When Sr$_{3}$SiO$_{5}$ [P4/ncc] is calculated with DFT-r2SCAN, the F$_{vib}$ including zero-point energy at 50 K is 63 meV atom⁻¹, the F$_{vib}$ including zero-point energy at 100 K is 61 meV atom⁻¹, the F$_{vib}$ including zero-point energy at 200 K is 48 meV atom⁻¹, the F$_{vib}$ including zero-point energy at 298 K is 28 meV atom⁻¹, the F$_{vib}$ including zero-point energy at 600 K is -71 meV atom⁻¹ and the F$_{vib}$ including zero-point energy at 1000 K is -257 meV atom⁻¹. We ran DFT-r2SCAN on Sr$_{2}$NbN$_{3}$ [Cmc2$_{1}$] and found that its wavenumber of the most intense infrared band is 641 cm⁻¹, its absolute infrared intensity of the most intense band is 2006 km/mol, its total integrated IR intensity is 7060 km/mol and its highest polar longitudinal optical phonon frequency is 846 cm⁻¹. We ran r2SCAN and HSE06 on KPuO$_{2}$(CO$_{3}$) [P6$_{3}$/mmc] and found that its static ε$_{r}$ is 6.2. When ZnAlF$_{5}$·2H$_{2}$O [Imma] is calculated with DFT-r2SCAN, the √⟨u²⟩ per Cartesian component for Zn at 0 K is 0.044 Å, the √⟨u²⟩ per Cartesian component for Al at 0 K is 0.044 Å, the √⟨u²⟩ per Cartesian component for O at 0 K is 0.079 Å, the √⟨u²⟩ per Cartesian component for H at 0 K is 0.149 Å and the √⟨u²⟩ per Cartesian component for F at 0 K is 0.062 Å.